Calculated properties

At the r²SCAN level, cubic Rb₂CdPuO₆ (Fm3̄m) shows a mean Bader charge on rubidium atoms of 0.86 e, a mean Bader charge on cadmium atoms of 1.41 e, a mean Bader charge on plutonium atoms of 2.73 e and a mean Bader charge on oxygen atoms of -0.98 e.